Simulation summary

formula  symmetry  functional  calculated offset of the lowest direct gap above the band gap from the TASK meta-GGA [eV]
trigonal CsNa3Th2F12  P-3, no. 147  TASK  0.00
Rb2LiGaF6  R-3m  TASK  0.00
rhombohedral lithium hexafluoroniobate  R-3, no. 148  TASK  0.03
rhombohedral TlSO3F  R-3m, no. 166  TASK  0.10
trigonal RaBa3Ta2O9  P3, no. 143  TASK  0.00
MgCN2  Pnnm  TASK  0.53
monoclinic SrLaInO4  C2/m, no. 12  TASK  0.00
cubic Rb2AgGaF6  Fm-3m, no. 225  TASK  0.00
trigonal Ag5Re3O12  P321, no. 150  TASK  0.49
Ra2YPaO6  C2/m  TASK  0.02
orthorhombic boron oxide  Fdd2, no. 43  TASK  0.16
Na2CuAuBr6  P1  TASK  0.06
cubic sodium hexafluoroniobate  Fm-3m, no. 225  TASK  0.00
Ca3N2  R-3c  TASK  0.15